First-principles data

Calculations on Ni_Al at the Al3Sc(111)/α-quartz SiO2(0001) coincidence interface with O-terminated SiO2 (optimal segregation site, A = 0.87 nm² per solute, coincidence lattice of 3:4 surface meshes, azimuthal rotation 30°, SiO2 strained by 1.7% and 1.7%) with r²SCAN (remark: an idealized interface, with no sites tried inside the SiO2; the partner has distorted; a lower structure may exist) yield a shortest Ni-Al distance from the solute of 2.27 Å, a Bader charge of the Ni solute of -3.62 e and a Ni solute Voronoi volume of 14.4 Å³.